First-principles data

Calculations on the point defect Pb(Cu) in AgCu2PS4 in Pmn21, orthorhombic (1-in-8 replacement) with optB86b-vdW yield a total spin magnetic moment of the cell of 0.997 Bohr magnetons and a maximum spin magnetic moment on a single atom of 0.181 Bohr magnetons. Calculations on the point defect Cd(Sn)⁰ (site 2 of 2) in MgCd3Sn2O6 in Pm, monoclinic (24-atom simulation cell, with respect to the elemental phases) with r2SCAN (remark: doubtful: it includes the strain energy of another functional's geometry) yield an E_f of 1.46 eV. Calculations on the (100) surface of MgNi6In5 in C2/m, monoclinic (6.5 Å slab) with SevenNet-l3i5 (machine-learned potential) yield a surface energy σ of 0.81 J/m2. Calculations on the point defect Li(Na) in CsNa2As in Pmmn, orthorhombic (1-in-16 replacement) with HISS yield a computed widest gap in the density of states around E_F of 0.999 eV and a computed energy gap between occupied and unoccupied states of 0.999 eV. Calculations on the point defect F(i)⁰ in Na5HCl4 in I4/mmm, tetragonal (30-atom simulation cell, with respect to the elemental phases) with r2SCAN yield an E_f of -0.52 eV. With r2SCAN, we obtain for the point defect V(Sr)⁰ in SrIn4Ga3 in P4/mmm, tetragonal (32 atoms per supercell) a D(E) averaged from about 0.4 eV below to about 0.4 eV above E_F of 0.311 states/eV per atom. With PBEsol, we obtain for the (001) surface of GdLuO3 in Pnma, orthorhombic (5.6 Å slab) a surface energy σ of 1.33 J/m2. Calculations on the point defect V(Co)⁰ (4-fold site) in Zr4Co7Ge6 in Im-3m, cubic (34-atom simulation cell, with respect to the elemental phases) with PBEsol yield an E_f of 1.78 eV. With PET-OMat-S (machine-learned potential), we obtain for the (010) surface of LaYPt2 in Amm2 (11.5 Å film) a surface energy σ of 0.98 J/m2. Calculations on the (101) surface of Fe3B2 in P4/mbm, tetragonal (3.8 Å slab) with HSE06 yield a net magnetization of 1.62 μ_B/atom. Calculations on Na2AgCl3 in Immm, orthorhombic with mBEEF (remark: doubtful) yield a hole effective mass m_h* harmonically averaged over directions of 1.567 mₑ. With LDA, we obtain for the (110) surface of V4MoIr5 in P4/mmm, tetragonal (3.9 Å slab) a computed VBM–CBM gap of 0.00 eV. Calculations on the point defect Se(P) in Cs2PtP2 in C2/c, monoclinic (1-in-12 replacement) with AM05 yield a total spin magnetic moment of the cell of 0.999 Bohr magnetons and a maximum spin magnetic moment on a single atom of 0.230 Bohr magnetons. With HSE06, we obtain for the (11-20) surface of Mo2CoNi2Si4 in P-3m1, trigonal (3.8 Å slab) a work function Φ of 4.71 eV. With HSE06, we obtain for the point defect Nb(Ta) in thoreaulite (Ta2SnO6) (1-in-8 replacement) an a of 17.28 angstrom, a lattice constant b of 4.862 angstrom, a unit-cell parameter c of 5.563 angstrom, an average distance from the dopant site to its 6 nearest neighbors of 2.007 angstrom and a relative change in mean atomic volume of -0.096 %. With r²SCAN+D3(BJ), we obtain for the (10-10) surface of AuRhO2 in P63/mmc, hexagonal (5.3 Å slab) a computed VBM–CBM gap of 0.20 eV. Calculations on CuAgSnS2Se in P21, monoclinic with PBEsol yield a cell volume per atom of 22.5 Å3/atom. Calculations on Sr2Mg2GaSn in P21/m, monoclinic with r²SCAN-L yield a D(E) averaged from about 0.4 eV below to about 0.4 eV above E_F of 0.442 states/eV per atom. With r2SCAN, we obtain for the (100) surface of Pd5Ni7 in C2/m, monoclinic (11.7 Å slab) a net magnetization of 0.65 μ_B/atom. Calculations on Mn substituting for Rh in NbRh in P4/mmm (1 in 16) with r2SCAN (remark: doubtful) yield a total spin magnetic moment of the cell of 2.934 Bohr magnetons. With WC, we obtain for AgAuSn2 in Pnnm a D(E) averaged from about 0.4 eV below to about 0.4 eV above E_F of 0.351 states/eV per atom. With PET-OMat-S (machine-learned potential), we obtain for the (010) surface of Ca2AlSi in Amm2 (11.1 Å film) a surface energy σ of 0.76 J/m2. With r2SCAN, we obtain for the point defect V(C)⁰ (next to 1 Nb and 5 Zr) in Zr3NbC4 in Cmmm, orthorhombic (32 atoms per supercell) an average displacement of first-nearest-neighbor atoms away from the defect site of 0.091 angstrom and a maximum host-atom displacement of 0.157 angstrom. With BLYP, we obtain for La2CuSn4 in Pm, monoclinic a D(E) averaged from about 0.4 eV below to about 0.4 eV above E_F of 0.348 states/eV per atom. With r²SCAN+rVV10, we obtain for the point defect Vac(V)⁰ (site 1 of 3) in MoV3Se8 in Pm, monoclinic (24-atom simulation cell, with respect to the elemental phases) an E_f of 4.34 eV. With r2SCAN, we obtain for the (010) surface of Co3Pt3Ni2 in Immm, orthorhombic (9.3 Å slab) a net magnetization of 1.12 μ_B/atom. With optB88-vdW, we obtain for a film, in (0001) orientation, of Sc4Pd2Ag (~15 Å thick, indexed on the ordered crystal's axes, outermost Sc replaced by Lu) a work function Φ of 2.53 eV. With SOGGA, we obtain for ScCu3Ga2 in P63/mmc a D(E) averaged from about 0.4 eV below to about 0.4 eV above E_F of 0.362 states/eV per atom. Calculations on the point defect V(S)⁰ (site 2 of 5) in Ti2Pt3S5Se5 in P3m1, trigonal (45-atom simulation cell, with respect to the elemental phases) with HSE06+D3(BJ) (remark: doubtful: it includes the strain energy of another functional's geometry) yield an E_f of 2.44 eV. Calculations on the (110) surface of Pt5PdCu4 in P4/mmm, tetragonal (7.7 Å slab) with HISS (remark: doubtful: it includes the strain energy of another functional's geometry) yield a surface energy σ of 1.78 J/m2. With LDA, we obtain for Bi3SbS2Te4 in Pm, monoclinic a computed VBM–CBM gap of 0.27 eV. With MACE-MPA-0 (machine-learned potential), we obtain for the (100) surface of Zr3Ta2C5 in C2/m, monoclinic (4.7 Å slab) a surface energy σ of 3.66 J/m2.